First-principles data

DFT (LDA) run on LaHfNi2Ge2 in P-3m1, trigonal, constrained to the LaTiNi2Ge2 lattice finished: electronic density of states near the Fermi level (within about 0.2 eV) = 0.539 states/eV per atom
r2SCAN+SOC run on NaHfS2 in R-3m, rhombohedral finished: electronic density of states near the Fermi level (within about 0.2 eV) = 0.344 states/eV per atom, mean carrier speed at the Fermi energy = 5.900 10⁵ m/s
r2SCAN+SOC run on ZrNi5 in Cmmm, orthorhombic, uniaxially strained by +1.6% along [010] finished: electronic density of states near the Fermi level (within about 0.2 eV) = 1.003 states/eV per atom, elastic strain energy = 1.259 meV/atom, longitudinal stress in uniaxial tension (+) or compression (−) = 1.996 GPa
PBEsol+SOC run on Co5Al3 in Im-3m, cubic finished: electronic density of states near the Fermi level (within about 0.2 eV) = 1.094 states/eV per atom, largest single-site spin moment (m_max) = 1.686 μB, maximum on-site orbital magnetic moment (absolute value) = 0.124 μB
SOGGA run on CaSc2Ir3 in P4/mmm finished: electronic density of states near the Fermi level (within about 0.2 eV) = 0.385 states/eV per atom
DFT (r2SCAN) run on Y2RuSi in P4/mmm, tetragonal, constrained to the Y2RuAl lattice finished: electronic density of states near the Fermi level (within about 0.2 eV) = 0.457 states/eV per atom, mean carrier speed at the Fermi energy = 5.750 10⁵ m/s, directionally averaged bare plasma frequency = 4.807 eV, unscreened plasma energy in the basal plane = 4.457 eV, intraband plasma frequency ωp (E ∥ c) = 5.441 eV, orientationally averaged ρλ figure of merit = 14.33 10⁻¹⁶ Ω m²
HSEsol run on AlNb2B6 in P6/mmm, hexagonal finished: electronic density of states near the Fermi level (within about 0.2 eV) = 0.203 states/eV per atom
AM05 run on Sr2CuO4 in I4/mmm, tetragonal finished: electronic density of states near the Fermi level (within about 0.2 eV) = 0.656 states/eV per atom
HSEsol+SOC run on W2NbC2Si in Amm2 finished: electronic density of states near the Fermi level (within about 0.2 eV) = 0.315 states/eV per atom
MS-B86bl run on La3YS4 in Cmmm, orthorhombic finished: electronic density of states near the Fermi level (within about 0.2 eV) = 0.505 states/eV per atom
hybrid DFT (HSE06) run on NbMo4Pt2Al in P-4m2, tetragonal, constrained to the NbMo4Pt2Cu lattice finished: electronic density of states near the Fermi level (within about 0.2 eV) = 0.609 states/eV per atom
HSE12s+SOC run on TaW2C2 in Immm, orthorhombic finished: electronic density of states near the Fermi level (within about 0.2 eV) = 0.239 states/eV per atom
hybrid DFT (HSE06) run on BaLa2Ag in P4mm, tetragonal finished: electronic density of states near the Fermi level (within about 0.2 eV) = 1.178 states/eV per atom, mean carrier speed at the Fermi energy = 2.542 10⁵ m/s, G_VRH = 12.05 GPa, Young's modulus (Voigt–Reuss–Hill average) = 30.64 GPa, stiffness matrix element C11 = 41.14 GPa, stiffness matrix element C12 = 11.43 GPa
DFT (PBEsol) run on Sc2AsSe in R-3m, rhombohedral finished: electronic density of states near the Fermi level (within about 0.2 eV) = 0.406 states/eV per atom, mean carrier speed at the Fermi energy = 5.831 10⁵ m/s, G_VRH = 56.95 GPa, Young's modulus (Voigt–Reuss–Hill average) = 141.0 GPa, stiffness matrix element C11 = 163.2 GPa, stiffness matrix element C12 = 46.40 GPa
hybrid DFT (HSE06) run on PtCu in Pm-3m finished: electronic density of states near the Fermi level (within about 0.2 eV) = 0.538 states/eV per atom, mean carrier speed at the Fermi energy = 5.523 10⁵ m/s
DFT (r2SCAN) run on RuNiAgAl2 in I4mm, +1.5% biaxial strain in the (001) plane (remark: doubtful: the average over energy may be far from the value at the Fermi level itself, and can even change the other way) finished: electronic density of states near the Fermi level (within about 0.2 eV) = 0.384 states/eV per atom
PBEsol+SOC run on La2NiO2 in I4/mmm, tetragonal, constrained to the La2NiN2 lattice finished: electronic density of states near the Fermi level (within about 0.2 eV) = 0.534 states/eV per atom
DFT (PBEsol) run on Y2SbTe in R-3m, rhombohedral finished: electronic density of states near the Fermi level (within about 0.2 eV) = 0.392 states/eV per atom, mean carrier speed at the Fermi energy = 6.818 10⁵ m/s, G_VRH = 36.35 GPa, Young's modulus (Voigt–Reuss–Hill average) = 92.10 GPa, stiffness matrix element C11 = 113.3 GPa, stiffness matrix element C12 = 34.26 GPa
DFT (PBEsol) run on Pt5ZnSe in P4/mmm finished: electronic density of states near the Fermi level (within about 0.2 eV) = 0.391 states/eV per atom, G_VRH = 54.66 GPa, Young's modulus (Voigt–Reuss–Hill average) = 149.8 GPa, stiffness matrix element C11 = 262.1 GPa, stiffness matrix element C12 = 198.5 GPa, stiffness matrix element C13 = 157.8 GPa
DFT (PBEsol) run on SiGeSb in P-3m1, trigonal (remark: doubtful: it relaxed to a cell whose proportions differ from the given one's by over 8%) finished: electronic density of states near the Fermi level (within about 0.2 eV) = 0.231 states/eV per atom
DFT (r2SCAN) run on Ti3Mo5 in Im-3m, cubic finished: electronic density of states near the Fermi level (within about 0.2 eV) = 1.295 states/eV per atom
HISS run on Ti2GaN MAX phase, constrained to the Ti2AlN lattice finished: electronic density of states near the Fermi level (within about 0.2 eV) = 0.294 states/eV per atom
hybrid DFT (HSE06) run on Mg2Sc2Ni in I4/mmm, tetragonal, (001) plane strained biaxially by +2%, remaining dimensions unchanged finished: electronic density of states near the Fermi level (within about 0.2 eV) = 0.405 states/eV per atom
HISS run on HfZrSiP in R3m, rhombohedral, constrained to the HfZrAsP lattice finished: electronic density of states near the Fermi level (within about 0.2 eV) = 0.508 states/eV per atom, mean carrier speed at the Fermi energy = 3.928 10⁵ m/s